Calculated properties

1. rhombohedral PbBiFeTiO6 [#146]: r2SCAN+U largest longitudinal piezoelectric stress coefficient 6.06 C/m², largest longitudinal piezoelectric strain coefficient 138.0 pC/N, largest piezoelectric shear coefficient 279.9 pC/N, hydrostatic piezoelectric coefficient 33.5 pC/N, least principal strain coefficient in a field along the polar axis 4.4 pC/N, largest transverse coefficient e31,f of a clamped film 8.15 C/m²
2. orthorhombic BaCdSiO4 [#40]: r2SCAN largest longitudinal piezoelectric stress coefficient 0.80 C/m², largest longitudinal piezoelectric strain coefficient 14.4 pC/N, largest longitudinal piezoelectric voltage coefficient 118.5 mV m/N, largest piezoelectric shear coefficient 37.8 pC/N, hydrostatic piezoelectric coefficient 5.4 pC/N, largest coupling of a longitudinal thickness vibration 6.9 %